First-principles data

## α-cristobalite SiO2(101) with 4.9 single silanols per nm², reaction O-HfI3* + NH3 → O-HfI2(NH2)* + HI (co-reactant's ligand exchange; following O-H* + HfI4 → O-HfI3* + HI; the grafted Hf is bonded to one O and one OH of the surface), 1.63 nm² cell
RPBE//r2SCAN+rVV10 results
remark: r2SCAN+rVV10 missed its lab check on barriers; a lower path may exist
forward reaction barrier from the adsorbed state: 1.76 eV
transition state energy with respect to the isolated reactants: 1.04 eV
activation energy of the reverse reaction starting from the adsorbed products: 0.52 eV
maximum uphill energy along the full pathway through desorption, from any state to any later one: 1.76 eV

## (2×1) Si(100) with F on every dimer atom, one each, etch step (*Si)2(*SiF)GeF → the surface without it + GeF2(g) (GeF2 leaving, with its neighbour's F; Ge in place of the reacting Si atom), 1.18 nm² surface cell
r2SCAN+rVV10 results
remark: this method missed its lab check on barriers; a higher saddle may lie on the way; for the first to leave a perfect terrace; the saddle covers only part of the step; the saddle may be that of another motion
E_a: 4.40 eV
reverse reaction barrier with an intermediate as the initial state: 0.36 eV
effective activation energy E_a,eff (largest uphill climb from any state to a later one, desorption included): 4.91 eV